Calculated properties

hybrid DFT (HSE06) predicts that the (311) surface of RhCo3 (Pm-3m) (4.3 Å film) has a N(E) within ~0.2 eV of EF of 0.234 states/eV per atom, an electron spin polarization in an energy window around EF of -11.98 % and a largest local spin magnetic moment μ_spin of 2.313 μB.

DFT (PBEsol) predicts that Cs₃RbTeSSe₄ (Cm) has a reciprocal of the direction-averaged inverse hole effective mass of 1.680 m_e and an excess enthalpy over a mechanical mixture of Cm Rb₄TeSSe₄ and Cm Cs₄TeSSe₄ of 6.099 meV per atom.